Calculated properties

Formula  Space group  Method  Result
orthorhombic PtZn<sub>5</sub>  Cmmm, #65  r²SCAN  plasma frequency ω<sub>p</sub> 7.68 eV; rms Fermi velocity ⟨v_F²⟩^(1/2) 11.5 ×10⁵ m/s; ρ<sub>0λ</sub> product 10.1 ×10⁻¹⁶ Ω m²; minimum unscreened plasma frequency 7.31 eV; plasma frequency along the direction where it is highest 8.23 eV; product of resistivity and electron mean free path along the most favourable axis 9.43 ×10⁻¹⁶ Ω m²
rhombohedral Au<sub>4</sub>CuMgZn<sub>2</sub>  R-3m, #166  r²SCAN  plasma frequency ω<sub>p</sub> 7.86 eV; rms Fermi velocity ⟨v_F²⟩^(1/2) 12.0 ×10⁵ m/s; ρ<sub>0λ</sub> product 9.98 ×10⁻¹⁶ Ω m²; minimum unscreened plasma frequency 6.77 eV; plasma frequency along the direction where it is highest 8.35 eV; product of resistivity and electron mean free path along the most favourable axis 9.00 ×10⁻¹⁶ Ω m²
tetragonal GaNb<sub>2</sub>Pt<sub>9</sub>  P4/mmm, #123  r²SCAN  plasma frequency ω<sub>p</sub> 2.44 eV; rms Fermi velocity ⟨v_F²⟩^(1/2) 2.28 ×10⁵ m/s; ρ<sub>0λ</sub> product 21.1 ×10⁻¹⁶ Ω m²; minimum unscreened plasma frequency 1.77 eV; plasma frequency along the direction where it is highest 2.71 eV; product of resistivity and electron mean free path along the most favourable axis 16.7 ×10⁻¹⁶ Ω m²
orthorhombic In<sub>3</sub>IrNb<sub>12</sub>  Pmmm, #47  r²SCAN  plasma frequency ω<sub>p</sub> 2.62 eV; rms Fermi velocity ⟨v_F²⟩^(1/2) 2.20 ×10⁵ m/s; ρ<sub>0λ</sub> product 17.6 ×10⁻¹⁶ Ω m²; minimum unscreened plasma frequency 2.17 eV; plasma frequency along the direction where it is highest 3.11 eV; product of resistivity and electron mean free path along the most favourable axis 14.2 ×10⁻¹⁶ Ω m²
rhombohedral Au<sub>12</sub>BaGa<sub>6</sub>  R-3m, #166  r²SCAN  plasma frequency ω<sub>p</sub> 4.70 eV; rms Fermi velocity ⟨v_F²⟩^(1/2) 7.32 ×10⁵ m/s; ρ<sub>0λ</sub> product 17.2 ×10⁻¹⁶ Ω m²; minimum unscreened plasma frequency 4.56 eV; plasma frequency along the direction where it is highest 4.98 eV; product of resistivity and electron mean free path along the most favourable axis 15.7 ×10⁻¹⁶ Ω m²
monoclinic GePt<sub>2</sub>Sc<sub>2</sub>Si<sub>3</sub>  Cm, #8  r²SCAN  plasma frequency ω<sub>p</sub> 3.13 eV; rms Fermi velocity ⟨v_F²⟩^(1/2) 5.01 ×10⁵ m/s; ρ<sub>0λ</sub> product 26.9 ×10⁻¹⁶ Ω m²; minimum unscreened plasma frequency 3.03 eV; plasma frequency along the direction where it is highest 3.26 eV; product of resistivity and electron mean free path along the most favourable axis 25.5 ×10⁻¹⁶ Ω m²
cubic AlCoGaRu  F-43m, #216  r²SCAN  plasma frequency ω<sub>p</sub> 5.07 eV; rms Fermi velocity ⟨v_F²⟩^(1/2) 6.90 ×10⁵ m/s; ρ<sub>0λ</sub> product 13.5 ×10⁻¹⁶ Ω m²
orthorhombic CuGa<sub>10</sub>La<sub>3</sub>  Pmmm, #47  r²SCAN  plasma frequency ω<sub>p</sub> 3.32 eV; rms Fermi velocity ⟨v_F²⟩^(1/2) 5.44 ×10⁵ m/s; ρ<sub>0λ</sub> product 26.2 ×10⁻¹⁶ Ω m²; minimum unscreened plasma frequency 2.07 eV; plasma frequency along the direction where it is highest 3.89 eV; product of resistivity and electron mean free path along the most favourable axis 20.0 ×10⁻¹⁶ Ω m²
monoclinic CaCu<sub>2</sub>Sn<sub>2</sub>  C2/m, #12  r²SCAN  plasma frequency ω<sub>p</sub> 5.20 eV; rms Fermi velocity ⟨v_F²⟩^(1/2) 8.02 ×10⁵ m/s; ρ<sub>0λ</sub> product 15.1 ×10⁻¹⁶ Ω m²; minimum unscreened plasma frequency 4.17 eV; plasma frequency along the direction where it is highest 5.85 eV; product of resistivity and electron mean free path along the most favourable axis 12.7 ×10⁻¹⁶ Ω m²
hexagonal AcCu<sub>2</sub>Ni<sub>3</sub>  P6/mmm, #191  r²SCAN  plasma frequency ω<sub>p</sub> 3.54 eV; rms Fermi velocity ⟨v_F²⟩^(1/2) 3.60 ×10⁵ m/s; ρ<sub>0λ</sub> product 15.0 ×10⁻¹⁶ Ω m²; minimum unscreened plasma frequency 3.19 eV; plasma frequency along the direction where it is highest 4.14 eV; product of resistivity and electron mean free path along the most favourable axis 12.2 ×10⁻¹⁶ Ω m²
CaFeSn3  I4mm  r²SCAN  plasma frequency ω<sub>p</sub> 3.52 eV; rms Fermi velocity ⟨v_F²⟩^(1/2) 4.87 ×10⁵ m/s; ρ<sub>0λ</sub> product 22.6 ×10⁻¹⁶ Ω m²; minimum unscreened plasma frequency 3.34 eV; plasma frequency along the direction where it is highest 3.61 eV; product of resistivity and electron mean free path along the most favourable axis 21.7 ×10⁻¹⁶ Ω m²
monoclinic AgAl<sub>4</sub>La  C2/m, #12  r²SCAN  plasma frequency ω<sub>p</sub> 3.25 eV; rms Fermi velocity ⟨v_F²⟩^(1/2) 5.02 ×10⁵ m/s; ρ<sub>0λ</sub> product 25.6 ×10⁻¹⁶ Ω m²; minimum unscreened plasma frequency 2.68 eV; plasma frequency along the direction where it is highest 3.55 eV; product of resistivity and electron mean free path along the most favourable axis 22.4 ×10⁻¹⁶ Ω m²
hexagonal As<sub>7</sub>Gd<sub>2</sub>Ni<sub>12</sub>  P-6, #174  r²SCAN  plasma frequency ω<sub>p</sub> 1.99 eV; rms Fermi velocity ⟨v_F²⟩^(1/2) 2.03 ×10⁵ m/s; ρ<sub>0λ</sub> product 27.8 ×10⁻¹⁶ Ω m²; minimum unscreened plasma frequency 1.36 eV; plasma frequency along the direction where it is highest 2.87 eV; product of resistivity and electron mean free path along the most favourable axis 14.6 ×10⁻¹⁶ Ω m²
ErNi2P2  I4/mmm  r²SCAN  plasma frequency ω<sub>p</sub> 4.22 eV; rms Fermi velocity ⟨v_F²⟩^(1/2) 5.64 ×10⁵ m/s; ρ<sub>0λ</sub> product 16.1 ×10⁻¹⁶ Ω m²; minimum unscreened plasma frequency 4.03 eV; plasma frequency along the direction where it is highest 4.57 eV; product of resistivity and electron mean free path along the most favourable axis 13.5 ×10⁻¹⁶ Ω m²
tetragonal Hf<sub>2</sub>Pt<sub>3</sub>  I4/mmm, #139  r²SCAN  plasma frequency ω<sub>p</sub> 4.88 eV; rms Fermi velocity ⟨v_F²⟩^(1/2) 6.30 ×10⁵ m/s; ρ<sub>0λ</sub> product 13.4 ×10⁻¹⁶ Ω m²; minimum unscreened plasma frequency 4.12 eV; plasma frequency along the direction where it is highest 5.21 eV; product of resistivity and electron mean free path along the most favourable axis 11.7 ×10⁻¹⁶ Ω m²
tetragonal Al<sub>2</sub>AuGaYb  I4mm, #107  r²SCAN  plasma frequency ω<sub>p</sub> 4.63 eV; rms Fermi velocity ⟨v_F²⟩^(1/2) 5.84 ×10⁵ m/s; ρ<sub>0λ</sub> product 13.9 ×10⁻¹⁶ Ω m²